DFT results

When LaZn2SnAs (#129) is calculated with GGA-PBE, the near-Fermi-level density of states (DOS, window half-width ≈ 0.2 eV) is 0.352 states/eV per atom. When TiNbAl6 (#12) is calculated with WC, the near-Fermi-level density of states (DOS, window half-width ≈ 0.2 eV) is 0.338 states/eV per atom. When ScIn2P2As (#187) is calculated with TPSS, the near-Fermi-level density of states (DOS, window half-width ≈ 0.2 eV) is 0.096 states/eV per atom. We ran GGA-PBEsol on CoNi2Si6 (Immm) (+3% biaxial strain in the (001) plane, other dimensions held) and found that its near-Fermi-level density of states (DOS, window half-width ≈ 0.2 eV) is 0.183 states/eV per atom, its E(ε) − E(0) is 26.54 meV atom⁻¹ and its mean in-plane stress (negative in compression) is 10.27 GPa. When corundum V2O3 (#167) is calculated with GGA-PBE (remark: doubtful), the near-Fermi-level density of states (DOS, window half-width ≈ 0.2 eV) is 0.266 states/eV per atom and the spin polarization P close to the Fermi level is 31.31 %. When Ti2CS2 (I4/mmm) is calculated with DFT-LDA (remark: doubtful), the near-Fermi-level density of states (DOS, window half-width ≈ 0.2 eV) is 0.276 states/eV per atom. We ran DFT-LDA on Mo (#225) and found that its near-Fermi-level density of states (DOS, window half-width ≈ 0.2 eV) is 1.212 states/eV per atom and its mean Fermi speed is 5.695 10⁵ m/s. When WS3 (#63) is calculated with GGA-PBEsol, the near-Fermi-level density of states (DOS, window half-width ≈ 0.2 eV) is 0.342 states/eV per atom. When TaWS2Se2 (P3m1) (+1.5% biaxial strain in the (0001) plane) is calculated with DFT-LDA (remark: doubtful: the average over energy may be far from the value at the Fermi level itself, and can even change the other way), the near-Fermi-level density of states (DOS, window half-width ≈ 0.2 eV) is 0.445 states/eV per atom. When LiAg5Pb2 (#6) is calculated with GGA-PBE, the near-Fermi-level density of states (DOS, window half-width ≈ 0.2 eV) is 0.271 states/eV per atom. When Na4HgTl3 (#115) is calculated with GGA-PBEsol (remark: doubtful), the near-Fermi-level density of states (DOS, window half-width ≈ 0.2 eV) is 0.230 states/eV per atom. When a sheet of TiSnSe2Te2 is calculated with rVV10, the near-Fermi-level density of states (DOS, window half-width ≈ 0.2 eV) is 0.278 states/eV per atom. We ran GGA-PBEsol on Ga4PbSi (#160) (uniaxially strained by +2% along [0001]) and found that its near-Fermi-level density of states (DOS, window half-width ≈ 0.2 eV) is 0.428 states/eV per atom, its E(ε) − E(0) is 0.658 meV atom⁻¹ and its σ_uniaxial (tensile > 0) is 0.604 GPa. When NiCu3 (#166) is calculated with r2SCAN meta-GGA, the near-Fermi-level density of states (DOS, window half-width ≈ 0.2 eV) is 0.508 states/eV per atom and the mean Fermi speed is 5.587 10⁵ m/s. When RhCo (#166) (uniaxially strained by +0.8% along [0001]) is calculated with GGA-PBEsol, the near-Fermi-level density of states (DOS, window half-width ≈ 0.2 eV) is 1.514 states/eV per atom, the mean Fermi speed is 3.564 10⁵ m/s, the spin polarization P close to the Fermi level is -18.23 %, the largest atomic spin magnetic moment is 1.744 μ_B, the E(ε) − E(0) is 0.826 meV atom⁻¹ and the σ_uniaxial (tensile > 0) is 3.100 GPa. We ran GGA-PBEsol on CaNi2P2 (I4/mmm) (+2.4% uniaxial strain along [001]) and found that its near-Fermi-level density of states (DOS, window half-width ≈ 0.2 eV) is 0.453 states/eV per atom, its E(ε) − E(0) is 4.560 meV atom⁻¹ and its σ_uniaxial (tensile > 0) is 4.210 GPa. When ordered CGe0.5Si0.5 (#12) (at 3 GPa) is calculated with PBE+D3, the near-Fermi-level density of states (DOS, window half-width ≈ 0.2 eV) is 0.151 states/eV per atom. When NbVN2 (#25) ((001) biaxial strain, ε = +1.6%) is calculated with r2SCAN meta-GGA, the near-Fermi-level density of states (DOS, window half-width ≈ 0.2 eV) is 0.098 states/eV per atom, the E(ε) − E(0) is 11.45 meV atom⁻¹ and the mean in-plane stress (negative in compression) is 11.47 GPa. When Fe (#225) is calculated with GGA-PBE (remark: doubtful), the near-Fermi-level density of states (DOS, window half-width ≈ 0.2 eV) is 1.608 states/eV per atom and the mean Fermi speed is 3.766 10⁵ m/s. We ran GGA-PBE on V2CN (#123) ((110) biaxial strain, ε = -2.4%) and found that its near-Fermi-level density of states (DOS, window half-width ≈ 0.2 eV) is 0.640 states/eV per atom, its mean Fermi speed is 4.647 10⁵ m/s, its E(ε) − E(0) is 25.14 meV atom⁻¹ and its mean in-plane stress (negative in compression) is -20.05 GPa. When GeSSe (#156) is calculated with PBE+D3(BJ), the near-Fermi-level density of states (DOS, window half-width ≈ 0.2 eV) is 0.209 states/eV per atom, the shear modulus (VRH average) is 20.33 GPa, the Young's modulus (Voigt–Reuss–Hill average) is 51.91 GPa, the elastic stiffness coefficient c11 is 120.5 GPa, the elastic stiffness coefficient c12 is 54.28 GPa and the elastic stiffness coefficient c13 is 13.23 GPa. We ran GGA-PBE on ZrTa2C2Si (#164) and found that its near-Fermi-level density of states (DOS, window half-width ≈ 0.2 eV) is 0.593 states/eV per atom. When ordered CdS0.5Se0.5 (#166) is calculated with DFT-LDA (remark: doubtful), the near-Fermi-level density of states (DOS, window half-width ≈ 0.2 eV) is 0.153 states/eV per atom. When WReS4 (P-6m2) is calculated with optB86b-vdW, the near-Fermi-level density of states (DOS, window half-width ≈ 0.2 eV) is 0.580 states/eV per atom.